Simulation summary

MoO2(C2H5)Cl* → MoO2(C2H4)Cl* + H* on Mo(110)
functional: harmonic transition-state theory on optB88-vdW//rev-vdW-DF2
remark: the same calculation in rev-vdW-DF2 missed its lab check on barriers
log10(k1/s⁻¹), forward step, T = 200 °C: 6.0
log10(k1/s⁻¹), forward step, T = 300 °C: 7.2
log10(k1/s⁻¹), forward step, T = 400 °C: 8.0
log10 kb (s⁻¹ per site, unit coverages) at 300 °C: 1.6